thortveitite (Sc2Si2O7) (C2/m) (at 10 GPa) was studied in DFT (r2SCAN), where its median optical transition energy equals 10.62 eV.
Within M06, CTe2 (P42/mnm) is found to have a calculated band-gap energy of 2.05 eV.
Within DFT-PBEsol, TaNbCo4 (P-3m1) (P-3m1 order with 62% unlike pairs) is found to have a mean density of states in a window of roughly ±0.4 eV centred on E_F of 1.433 states/eV per atom, a spin polarization around the Fermi energy of -5.01 %, a largest single-site spin moment (m_max) of 0.401 μB and an energy per atom referenced to the P63mc atomic arrangement of -0.162 meV/atom.
Within SevenNet-0 (machine-learned potential), YTeF (P63/mmc) (+3.6% strain along the [11-20] axis, no transverse cell relaxation) is found to have a strain energy of 7.271 meV/atom and a σ_uniaxial (tensile > 0) of 2.569 GPa.
PbCd3S4 (Pm) was studied in TM (remark: doubtful: it relaxed to a cell whose proportions differ from the given one's by over 8%), where its directionally averaged hole effective mass (harmonic mean) equals 0.994 m_0 and its median optical transition energy equals 4.832 eV.
Within hybrid DFT (HSE06), Sr2ScO3F (P4/nmm) is found to have a calculated lowest direct bandgap of 5.495 eV.
C5H4N2Se2 (P21/m) (+1% biaxial strain in the (010) plane) was studied in r²SCAN+D3(BJ), where its V/N equals 12.0 Å³/atom.
SeO3 (Cmcm) (under an applied pressure of 1 GPa) was studied in HSE06+D3, where its calculated band-gap energy equals 4.09 eV.
Within MGGAC, Al2SSe2 (I41md) (-1.2% [110] uniaxial strain) is found to have a directionally averaged hole effective mass (harmonic mean) of 0.631 m_0.
Within DFT (r2SCAN), CuPt-ordered In0.5Ga0.5As is found to have a D_calc of 5.417 g/cc, an avg. NN distance r_NN of 2.503 angstrom, a lattice parameter a of 4.164 angstrom, a cell length c of 20.48 angstrom and a shortest distance between gallium and a neighbouring atom of 2.448 angstrom.
BaCuPS4 (I-4) was studied in DFT (r2SCAN), where its incompressibility equals 35 GPa.
GeZrO3 (P4mm) was studied in optB88-vdW, where its V/N equals 14.3 Å³/atom.